Calculated properties

WC predicts that monoclinic TiWAl₆ (C2/m) has a computed energy gap of 0.00 eV.
DFT-PBEsol predicts that cubic MgIr₂Al (Fm3̄m) (remark: without LO-TO splitting) has a highest phonon wavenumber at q = 0 (without LO–TO splitting) of 368 cm⁻¹.
vdW-DF-cx predicts that monoclinic TaMoSe₄ (P2/m) (under 1.5 GPa pressure) has a D(E) averaged from about 0.2 eV below to about 0.2 eV above EF of 0.532 states/eV per atom.
DFT (LDA) predicts that a sheet of TlF has a VBM depth below vacuum of 6.07 eV.
DFT-PBE predicts that orthorhombic Ga₂SbAs (Pmm2) has a unit-cell parameter a of 4.236 angstrom, a b lattice parameter of 12.75 angstrom, a length of lattice vector c of 5.954 angstrom, a mass density of 5.206 g cm⁻³, an average nearest-neighbor distance of 2.551 angstrom and a minimum distance from Ga to its nearest neighbors of 2.501 angstrom.
DFT (r2SCAN) gives D019 Ti₃Ga (+1.5% biaxial strain parallel to (0001)) an energy difference ΔE with respect to the unstrained lattice of 5.495 meV/atom and an average in-plane stress (tensile positive) of 3.455 GPa.
MACE-MPA-0 (machine-learned potential) predicts that TaWN2 (P-3m1) has a ΔEf of -0.57 eV/atom.
PET-MAD-S 1.6 (machine-learned potential) predicts that β-CoAl (+0.5% biaxial strain parallel to (110)) has an energy difference ΔE with respect to the unstrained lattice of 0.650 meV/atom and an average in-plane stress (tensile positive) of 1.885 GPa.
DFT-PBEsol gives monoclinic Ga₃Al₂BN₆ (Cm) (under 6 GPa pressure) a volume per atom of 9.8 A^3/atom.
DFT (LDA) predicts that Co2Cu (I4/mcm) has a D(E) averaged from about 0.2 eV below to about 0.2 eV above EF of 1.220 states/eV per atom, a spin polarisation of the electronic states near the Fermi level of -71.49 % and a maximum site-projected spin moment of 1.647 μ_B.
PET-OMat-S (machine-learned potential) predicts that antifluorite Ir₂P has a ΔEf of -0.41 eV/atom.
MACE-MPA-0 (machine-learned potential) predicts that tetragonal Ti₃GeO₈ (P4/mmm) has a volume per atom of 9.3 A^3/atom.
DFT-PBE gives rhombohedral ScGaO₃ (R32) (under 16 GPa pressure) a relative change in volume ΔV/V0 of -7.226 %.
DFT-PBEsol predicts that tetragonal V₂H (I4₁/amd) (-1% biaxial strain parallel to (001)) has a D(E) averaged from about 0.4 eV below to about 0.4 eV above EF of 0.680 states/eV per atom and an average in-plane stress (tensile positive) of -4.520 GPa.
DFT-PBEsol gives tetragonal CoSn₂ (I4/mcm) (+3% biaxial strain parallel to (001)) a D(E) averaged from about 0.2 eV below to about 0.2 eV above EF of 0.514 states/eV per atom, an energy difference ΔE with respect to the unstrained lattice of 23.14 meV/atom and an average in-plane stress (tensile positive) of 6.658 GPa.
DFT-PBEsol predicts that orthorhombic Cu₃Ni₃In₂Sb₂ (Pmm2) (fixed Pd₃Ni₃In₂Sb₂ cell) has an average nearest-neighbor distance of 2.547 angstrom and a mean distance d_avg of the 11 nearest atoms from the Cu site of 2.783 angstrom.
RPBE gives trigonal TaMo₃N₄ (P3̄m1) a D(E) averaged from about 0.2 eV below to about 0.2 eV above EF of 0.373 states/eV per atom.
MACE-MPA-0 (machine-learned potential) gives CrHfCN (Cm) an incompressibility of 235 GPa.
GLLB-SC gives monoclinic SnGeBi₄S₈ (C2/m) a computed Eg (direct) of 1.234 eV.
DFT-PBEsol gives tetragonal Hf₂Ag (I4/mmm) (+3% biaxial strain parallel to (001)) (remark: doubtful: differences from other cells or methods may come from unequal k-meshes, smearings or other settings) a wavenumber of the lowest-lying optical phonon at the Brillouin zone centre (negative if imaginary) of 108.5 cm⁻¹.
DFT (r2SCAN) predicts that cubic K₃Sr (Pm3̄m) has a volume per atom of 70.5 A^3/atom.
RPBE predicts that ScIn2GaO6 (R3) (-0.8% uniaxial strain along [11-20]) has a computed energy gap of 2.81 eV.
DFT-PBEsol predicts that orthorhombic GeSiO₄ (Cmmm) (-1% biaxial strain parallel to (001)) has an energy difference ΔE with respect to the unstrained lattice of 2.745 meV/atom and an average in-plane stress (tensile positive) of -4.827 GPa.
vdW-DF predicts that Cu4ClI3 (Cm) (at 2 GPa) has a conduction-band effective mass of 0.23 mₑ.